{"formula": "bare Mo(110) versus amorphous Si3N4 with 4.3 NH2 and 4.3 NH per nm²", "case": "initial uptake of (diisopropylamino)silane after the inhibitor (dimethylamino)trimethylsilane (100 Pa; a layer with a one-molecule gap in each cell wherever it stays), under 10 Pa of precursor", "xc": "transition-state theory on rev-vdW-DF2//r²SCAN+rVV10 (no better than guessing on published processes)", "remark": "this method missed its lab check on sticking probabilities; first steps on ideal surfaces, not a film's selectivity; one patch of a glass that a learned potential made; the slab has a lower form; this approach missed its lab check on selectivity; uptake on Mo(110) may be too high; uptake on Si3N4 may be too low", "log10 of the uptake rate ratio of Mo(110) to Si3N4 at 150 °C": 13.3, "log10 of the uptake rate ratio of Mo(110) to Si3N4 at 250 °C": 12.0, "log10 of the uptake rate ratio of Mo(110) to Si3N4 at 350 °C": 11.1}